formula  space group  theory  remark  result
MgZn₂S₂Te  #156  PET-OMat-S (machine-learned potential)  -  polycrystalline shear modulus in the Voigt-Reuss-Hill approximation 22.21 GPa; VRH Young's modulus 58.36 GPa; elastic modulus C11 88.84 GPa; elastic modulus C12 36.77 GPa; elastic modulus C13 32.05 GPa; elastic modulus C33 91.33 GPa
SrScZn₂Ga₂  #164  PET-OMat-S (machine-learned potential)  -  polycrystalline shear modulus in the Voigt-Reuss-Hill approximation 37.59 GPa; VRH Young's modulus 90.64 GPa; elastic modulus C11 130.7 GPa; elastic modulus C12 26.90 GPa; elastic modulus C13 19.37 GPa; elastic modulus C33 82.29 GPa
LaBiO₂Br₂  #99  PET-OMAD-S (machine-learned potential)  doubtful: it relaxed to a cell whose proportions differ from the given one's by over 8%  polycrystalline shear modulus in the Voigt-Reuss-Hill approximation 16.82 GPa; VRH Young's modulus 44.77 GPa; elastic modulus C11 134.1 GPa; elastic modulus C12 37.77 GPa; elastic modulus C13 4.26 GPa; elastic modulus C33 69.60 GPa
La₃YO₈  #8  MACE-MPA-0 (machine-learned potential)  -  polycrystalline shear modulus in the Voigt-Reuss-Hill approximation 45.94 GPa; VRH Young's modulus 119.9 GPa; Γ-point frequency of the computational cell's topmost phonon branch 753.5 1/cm; energy of mixing ΔE_mix (reference states: LaO₂ and YO₂, both in space group Amm2) -3.079 meV/atom; νH 0.305; speed of sound (longitudinal, polycrystalline) 5.302 km/s
BaHfV₂O₈  #164  PET-OMat-S (machine-learned potential)  -  polycrystalline shear modulus in the Voigt-Reuss-Hill approximation 28.17 GPa; VRH Young's modulus 73.57 GPa; elastic modulus C11 124.5 GPa; elastic modulus C12 62.42 GPa; elastic modulus C13 33.64 GPa; elastic modulus C33 82.68 GPa
Ti₃CuAl₂  #156  EAM (force field)  -  polycrystalline shear modulus in the Voigt-Reuss-Hill approximation 26.13 GPa; VRH Young's modulus 70.77 GPa; elastic modulus C11 125.2 GPa; elastic modulus C12 73.80 GPa; elastic modulus C13 46.83 GPa; elastic modulus C33 143.5 GPa
SrScCuTe₃  #11  PET-OMat-S (machine-learned potential)  -  polycrystalline shear modulus in the Voigt-Reuss-Hill approximation 18.59 GPa; VRH Young's modulus 47.84 GPa; νH 0.286; speed of sound (longitudinal, polycrystalline) 3.369 km/s; transverse wave speed cT in a polycrystalline solid 1.843 km/s; ΘD (elastic) 198.5 K
strontium aluminum niobate  #87  GGA-PBEsol  doubtful  polycrystalline shear modulus in the Voigt-Reuss-Hill approximation 99.78 GPa; VRH Young's modulus 252.5 GPa; elastic modulus C44 93.22 GPa; νH 0.266; speed of sound (longitudinal, polycrystalline) 7.509 km/s; transverse wave speed cT in a polycrystalline solid 4.243 km/s